* zinc-blende-type GaN alloyed with Zn and Nb at cation fractions of 8.33% and 4.17%, respectively, stress-free, one quasi-random Ga42Zn4Nb2N48 cell: DFT (LDA) (remark: not checked against measurements) ΔE relative to wurtzite 45.2 meV per formula unit
* zinc blende Al0.75Sc0.25N with Ca on 4.17% of the cation sites and Zr on 4.17% of the cation sites, stress-free, one quasi-random Al32Sc12Zr2Ca2N48 cell: r2SCAN+rVV10 (remark: not checked against measurements) ΔE relative to wurtzite 126.5 meV per formula unit
* rock-salt GaN with 12.5% Zr substitution and 4.17% compensating cation vacancies (both per cation site), stress-free, one quasi-random Ga40Zr6N48 cell: DFT (PBEsol) (remark: the same calculation in r2SCAN+rVV10 missed its lab check) ΔE relative to wurtzite 549.8 meV per formula unit
* Ga-substituted Al<sub>0.75</sub>Sc<sub>0.25</sub>N in the zinc blende structure, with a Ga cation site fraction of 8.33%, stress-free, one quasi-random Al32Sc12Ga4N48 cell: DFT (PBEsol) (remark: not checked against measurements) ΔE relative to wurtzite 87.1 meV per formula unit
* rock salt GaN with Sc on 33.3% of the cation sites, stress-free, one quasi-random Ga32Sc16N48 cell: DFT (PBEsol) (remark: the same calculation in r2SCAN+rVV10 missed its lab check) ΔE relative to wurtzite 340.8 meV per formula unit
* zinc-blende-type AlN alloyed with Ca and Ti at cation fractions of 4.17% and 4.17%, respectively, stress-free, one quasi-random Al44Ca2Ti2N48 cell: DFT (PBEsol) (remark: not checked against measurements) ΔE relative to wurtzite 63.9 meV per formula unit
* calcium and zirconium co-doped AlN, hexagonal BN-like polymorph with planarity enforced, 8.33% and 8.33% of cation sites respectively, stress-free, one quasi-random Al40Ca4Zr4N48 cell: r2SCAN+rVV10 (remark: not checked against measurements) ΔE relative to wurtzite 194.9 meV per formula unit
* zinc-blende-type GaN alloyed with Mg and Hf at cation fractions of 16.7% and 16.7%, respectively, stress-free, one quasi-random Ga32Mg8Hf8N48 cell: r2SCAN+rVV10 (remark: not checked against measurements) ΔE relative to wurtzite 26.1 meV per formula unit
* layered hexagonal Ga<sub>0.75</sub>Sc<sub>0.25</sub>N alloyed with Lu (16.7% of the cation sublattice), flat layers imposed, stress-free, one quasi-random Ga28Sc12Lu8N48 cell: DFT (PBEsol) (remark: not checked against measurements) ΔE relative to wurtzite 135.7 meV per formula unit
* layered hexagonal (held flat) Al0.67Sc0.33N with Lu on 12.5% of the cation sites, stress-free, one quasi-random Al26Sc16Lu6N48 cell: r2SCAN+rVV10 (remark: not checked against measurements) ΔE relative to wurtzite 70.5 meV per formula unit
* zinc-blende phase of Al<sub>0.67</sub>Sc<sub>0.33</sub>N in which magnesium substitution for 6.25% of the cations is compensated by vacancies on 2.08% of the nitrogen sublattice, stress-free, one quasi-random Al29Sc16Mg3N47 cell: DFT (r2SCAN) (remark: not checked against measurements) ΔE relative to wurtzite 129.2 meV per formula unit
* zinc-blende-type GaN alloyed with Mg and Ta at cation fractions of 25% and 12.5%, respectively, stress-free, one quasi-random Ga30Mg12Ta6N48 cell: DFT (PBEsol) (remark: not checked against measurements) ΔE relative to wurtzite 56.4 meV per formula unit
* zinc-blende phase of Al<sub>0.75</sub>Sc<sub>0.25</sub>N in which calcium substitution for 18.8% of the cations is compensated by vacancies on 6.25% of the nitrogen sublattice, stress-free, one quasi-random Al27Sc12Ca9N45 cell: r2SCAN+rVV10 (remark: not checked against measurements) ΔE relative to wurtzite 102.3 meV per formula unit
* layered hexagonal (held flat) AlN with Ca on 4.17% of the cation sites and V on 2.08% of the cation sites, stress-free, one quasi-random Al45Ca2VN48 cell: HSE06 on r2SCAN+rVV10 geometries (remark: not checked against measurements) ΔE relative to wurtzite 200.7 meV per formula unit
* NaCl-type Ga<sub>0.75</sub>Sc<sub>0.25</sub>N with Al substituting 33.3% of the cations, stress-free, one quasi-random Ga20Al16Sc12N48 cell: DFT (LDA) (remark: the same calculation in r2SCAN+rVV10 missed its lab check) ΔE relative to wurtzite 286.4 meV per formula unit
* rock salt GaN with Mg on 16.7% of the cation sites and Si on 16.7% of the cation sites, stress-free, one quasi-random Ga32Mg8Si8N48 cell: DFT (LDA) (remark: the same calculation in r2SCAN+rVV10 missed its lab check) ΔE relative to wurtzite 621.1 meV per formula unit
* rock salt AlN with Ca on 8.33% of the cation sites and Ta on 4.17% of the cation sites, stress-free, one quasi-random Al42Ca4Ta2N48 cell: DFT (r2SCAN) (remark: the same calculation in r2SCAN+rVV10 missed its lab check) ΔE relative to wurtzite 359.5 meV per formula unit
* Er-substituted GaN in the zinc blende structure, with an Er cation site fraction of 33.3%, stress-free, one quasi-random Ga32Er16N48 cell: r2SCAN+rVV10 (remark: not checked against measurements) ΔE relative to wurtzite 68.4 meV per formula unit
* Zn/Ti co-doped rocksalt GaN with 8.33% Zn and 8.33% Ti on the cation sites, stress-free, one quasi-random Ga40Zn4Ti4N48 cell: HSE06 on r2SCAN+rVV10 geometries (remark: the same calculation in r2SCAN+rVV10 missed its lab check) ΔE relative to wurtzite 779.4 meV per formula unit
* Cd-substituted ZnO in the zinc blende structure, with a Cd cation site fraction of 25%, stress-free, one quasi-random Zn36Cd12O48 cell: r2SCAN+rVV10 (remark: not checked against measurements) ΔE relative to wurtzite 22.2 meV per formula unit
* calcium and tantalum co-doped AlN, hexagonal BN-like polymorph with planarity enforced, 33.3% and 16.7% of cation sites respectively, stress-free, one quasi-random Al24Ca16Ta8N48 cell: r2SCAN+rVV10 (remark: not checked against measurements) ΔE relative to wurtzite 80.8 meV per formula unit
* zinc blende Zn0.67Mg0.33O with Ti on 2.08% of the cation sites and compensating vacancies on 2.08% of the cation sites, stress-free, one quasi-random Zn30Mg16TiO48 cell: DFT (LDA) (remark: not checked against measurements) ΔE relative to wurtzite 30.1 meV per formula unit
* layered hexagonal (held flat) Al0.83Sc0.17N with O on 6.25% of the anion sites and compensating vacancies on 2.08% of the cation sites, stress-free, one quasi-random Al39Sc8N45O3 cell: r2SCAN+rVV10 (remark: not checked against measurements) ΔE relative to wurtzite 134.9 meV per formula unit
* layered hexagonal (held flat) AlN with Mg on 4.17% of the cation sites and Ta on 2.08% of the cation sites, stress-free, one quasi-random Al45Mg2TaN48 cell: DFT (LDA) (remark: not checked against measurements) ΔE relative to wurtzite 148.3 meV per formula unit
* Mg/Sn co-doped rocksalt AlN with 12.5% Mg and 12.5% Sn on the cation sites, stress-free, one quasi-random Al36Mg6Sn6N48 cell: DFT (r2SCAN) (remark: the same calculation in r2SCAN+rVV10 missed its lab check) ΔE relative to wurtzite 331.4 meV per formula unit
* layered hexagonal (held flat) Al0.67Sc0.33N with Be on 6.25% of the cation sites and compensating vacancies on 2.08% of the N sites, stress-free, one quasi-random Al29Sc16Be3N47 cell: DFT (LDA) (remark: not checked against measurements) ΔE relative to wurtzite 48.3 meV per formula unit
* layered hexagonal (held flat) Al0.67Sc0.33N with La on 12.5% of the cation sites, stress-free, one quasi-random Al26Sc16La6N48 cell: HSE06 on r2SCAN+rVV10 geometries (remark: not checked against measurements) ΔE relative to wurtzite 132.2 meV per formula unit
* layered hexagonal AlN alloyed with Er (25% of the cation sublattice), flat layers imposed, stress-free, one quasi-random Al36Er12N48 cell: DFT (r2SCAN) (remark: not checked against measurements) ΔE relative to wurtzite 234.7 meV per formula unit
* Lu-substituted AlN in the zinc blende structure, with a Lu cation site fraction of 50%, stress-free, one quasi-random Al24Lu24N48 cell: DFT (PBEsol) (remark: not checked against measurements) ΔE relative to wurtzite 137.4 meV per formula unit
* rock salt Al0.75Sc0.25N with Ca on 2.08% of the cation sites and Zr on 2.08% of the cation sites, stress-free, one quasi-random Al34Sc12ZrCaN48 cell: DFT (r2SCAN) (remark: the same calculation in r2SCAN+rVV10 missed its lab check) ΔE relative to wurtzite 211.5 meV per formula unit
* halite-structured Al<sub>0.75</sub>Sc<sub>0.25</sub>N with a cation-site Be occupancy of 6.25% and compensating nitrogen vacancies making up 2.08% of the N sublattice, stress-free, one quasi-random Al33Sc12Be3N47 cell: DFT (r2SCAN) (remark: the same calculation in r2SCAN+rVV10 missed its lab check) ΔE relative to wurtzite 200.4 meV per formula unit
* layered hexagonal (held flat) Ga0.75Sc0.25N with La on 12.5% of the cation sites, stress-free, one quasi-random Ga30Sc12La6N48 cell: DFT (PBEsol) (remark: not checked against measurements) ΔE relative to wurtzite 204.7 meV per formula unit